cristobalite-type PNO (I2₁2₁2₁), under uniaxial strain of +1.6% in the [100] direction / r2SCAN (remark: without LO-TO splitting) / top zone-centre optical mode: 1289 1/cm
PdAuIn (Imma) / HSE06 / formation energy per atom: -0.4 eV atom⁻¹
Hf3Te2 (I4/mmm) / r2SCAN+rVV10 / volume per atom: 25 Å³/atom
Zr₃InN (Pm-3m) / HISS / volume per atom: 18 Å³/atom
RbLaIn2Cl6 (R3) / PBEsol / bulk elastic modulus: 13 GPa
In₂Al₃P₃Sb₂ (R3m), lattice parameters set to Ga₂Al₃P₃Sb₂ values / r2SCAN+rVV10+SOC / N(E) within ~0.2 eV of E_F: 0.069 states/eV per atom
Ga5N3P2 (R3m) / HSE06 / calculated E_g: 0.0 eV
PtMn (Pm-3m) / BEEF-vdW (remark: not the ground state; without LO-TO splitting) / top zone-centre optical mode: 183 1/cm